Crystal  System  Theory  Remark  ⁷¹Ga NMR quadrupolar coupling parameter C_Q [MHz]
a-InGaZnO<sub>4</sub> obtained at a quenching rate of 3 K ps⁻¹  Ga atom (bonded to 4 O; 2.94 Å from the defect) at an O vacancy holding one H (charge +1; as H on metal; the missing O was bonded to 1 Ga and 2 Zn; nearest metals Ga at 1.5 Å, Zn at 2.0 Å, Zn at 2.6 Å, Ga at 2.9 Å and Ga at 2.9 Å)  HSE06 on r2SCAN geometries  such values missed their lab check; a learned potential made the glass; includes a lasting rearrangement of the glass  20.7